Crystal; Space group; System; Method; Remark; Result
Σ25(534)[11-2] symmetric tilt GB in bcc Fe; -; -; PBEsol; "not checked against measurements; the boundary has opposed moments; the cleaved cell has opposed moments"; W_sep 4.86 J/m2
α-Si3N4; -; titanium dopant on a silicon site (Ti_Si), substitutional on Wyckoff letter c (multiplicity 6), nitrogen coordination number 4, mean neighbour distance 1.74 Å; DD-RSH-CAM; this charge state isn't settled; "nearest-neighbour Ti–N distance, charge state +1 1.86 angstrom; off-center distance of the Ti dopant, charge state +1 0.12 angstrom; nearest-neighbour Ti–N distance, charge state 0 1.87 angstrom; off-center distance of the Ti dopant, charge state 0 0.09 angstrom; nearest-neighbour Ti–N distance, charge state -1 1.91 angstrom; off-center distance of the Ti dopant, charge state -1 0.16 angstrom"
dissociation of adsorbed Al(CH3)2BrCl into Al(CH3)2Cl* and Br* on Al-terminated Al3Ti(110); -; -; harmonic transition-state theory on RPBE//rev-vdW-DF2; -; "log10 of the forward rate constant in s⁻¹ at 200 °C 6.3; log10 of the forward rate constant in s⁻¹ at 300 °C 7.5; log10 of the forward rate constant in s⁻¹ at 400 °C 8.2"
amorphous phase of In-Ga-Zn-O with 1:1:2 cation stoichiometry; -; "Ga atom (bonded to 4 O; 2.52 Å from the defect) at interstitial H (charge +1; as a hydroxyl; nearest metals Zn at 2.3 Å, Zn at 2.5 Å, Ga at 2.5 Å, In at 2.9 Å and Ga at 3.0 Å)"; HSE06 on r2SCAN geometries; "such values missed their lab check; a learned potential made the glass"; NQCC C_Q for Ga-71 -19.2 MHz
a-SiO2 (4.1 OH/nm²); -; "MoCl5 adsorbed on a full inhibitor layer of pinacolborane (bound by HBpin + H* → BC6H12O2* + H2; 2.8 per nm²), 1.45 nm² supercell, gas pressure 10 Pa"; transition-state theory on HSE06-D3(BJ)//r2SCAN+rVV10; "not checked against measurements; one patch of a glass that a learned potential made; the reference layer relaxed to a lower form; the slab has a lower form; with estimated vibrations"; log10 of the equilibrium fractional coverage by the intact molecule at 400 °C, ignoring reactions -7.9
the gas-phase dissociation InH2(OiPr) → InH2 + OiPr; -; -; ωB97M-V//ωB97X-D3(BJ); not checked against measurements; D_0 3.38 eV
Si; -; iron interstitial defect (Fe_i), charge state +1, 3 unpaired electrons, free-carrier scattering neglected, defect concentration 1 × 10²⁰ cm⁻³; r2SCAN + T-matrix and Boltzmann transport; "this method missed its lab check on dopants that give free carriers; leaves out scattering by the defect's spin or reorientation; rough, as its electronic state depends on the k-points"; "phonon thermal conductivity kph at 300 K for a Casimir length of 20 nm 13.8 W/(m·K); phonon thermal conductivity kph at 300 K for a Casimir length of 100 nm 26.7 W/(m·K); phonon thermal conductivity kph at 300 K for a Casimir length of 1000 nm 42.7 W/(m·K)"
an O vacancy holding one H in amorphous In-Ga oxide (In:Ga = 1:5); -; charge -1, with H bonded to In at 1.68 Å, Ga at 2.13 Å, and 2.42 Å from the nearest O; r2SCAN; "a learned potential made the glass; this method's wavenumbers just missed their lab check"; "highest-frequency H vibrational mode (harmonic) 1932 1/cm; Bader charge of H -0.34 e"
oxygen vacancy with incorporated nitrogen near the interface between amorphous SiO2 and the amorphous InGaZnO4 beneath it; -; 2.2 Å from interface 1 on the amorphous InGaZnO4 side; HSE06; "one site in one model; shallow levels aren't counted; a nearby site is lower; a lower state of another sort isn't counted; includes a wider rearrangement of the stack"; "stable charge state at the a-InGaZnO4 VBM 4 e; stable charge state with the Fermi level at the conduction band minimum of a-InGaZnO4 -1 e"
reaction TaH2(Cp)* → TaH2* + (Cp)* on Si-terminated TaSi2(10-12); -; -; RPBE//rev-vdW-DF2; "this method puts whole depositions too far uphill; the surface itself rearranges"; reaction energy for separately adsorbed reactants and products 2.09 eV
NiSi (MnP prototype), (111) twin boundary, B interstitial; -; one solute per 1.14 nm² of boundary area; RPBE; "not checked against measurements; the cut leaves faces that lie above the crystal's plain ones"; Δ(2γ_int) per solute atom in the Rice-Wang model, solute in the as-cleaved position (negative = embrittling) 0.83 eV
Langmuir–Hinshelwood step BH3* + F* → BH2* + HF* on the (110) surface of Mo precovered with 10.7 F per nm²; -; in-plane cell area 1.12 nm²; harmonic transition-state theory on r2SCAN+rVV10//rev-vdW-DF2; "the same calculation in rev-vdW-DF2 missed its lab check on clean surfaces' barriers; the layer rearranges into a higher form than its reference, and a lower one may exist; the layer has a lower arrangement that the search missed"; "lg(kf/s⁻¹) at 200 °C, site-normalised, unit coverages -4.1; lg(kf/s⁻¹) at 300 °C, site-normalised, unit coverages -1.1; lg(kf/s⁻¹) at 400 °C, site-normalised, unit coverages 1.1"
SiMe3(NMe2) adsorbed on fluorinated rutile TiO2(110), with 5.2 terminal F and 5.2 bridging F per nm²; -; adsorbed as the whole molecule, 0.87 per square nanometre; HSE06-D3//r2SCAN+rVV10; "not checked against measurements; the program warned about an electronic state; the gap nearly closes, so it's sensitive to the cell and method; depends on the slab's thickness; the surface is metastable, as it has a lower form"; electronic adsorption energy ΔE_ads, exothermic negative -0.71 eV
wurtzite AlN; P63mc; interstitial B, charge +1, no free-carrier scattering, 1e20 defects/cm³, averaged over directions; r2SCAN + T-matrix and Boltzmann transport; "this method missed its lab check on dopants that give free carriers; the defect's scattering is probably a little low"; "relative decrease in lattice thermal conductivity κL at 300 K 53 %; additional thermal resistivity at 300 K 3.3 m K/kW"
gaseous InBr3(C2H4); -; name: tribromo(ethylene)indium; ωB97M-V//ωB97X-D3(BJ); -; "E(cation, optimized) − E(cation, neutral geometry) -0.91 eV; anion relaxation energy (E_relaxed − E_neutral geometry) -1.26 eV"
H interstitial in amorphous In-Ga-Zn-O (In:Ga:Zn = 3:1:2); -; q = -1, hydroxyl with O–Ga = 1.89 Å and O–In = 2.27 Å, next O at 1.85 Å from H; r2SCAN; "a learned potential made the glass; this method's wavenumbers just missed their lab check"; "O-H stretching frequency in the harmonic approximation 3519 1/cm; O–H bond distance 0.973 angstrom; Bader charge of H 0.58 e"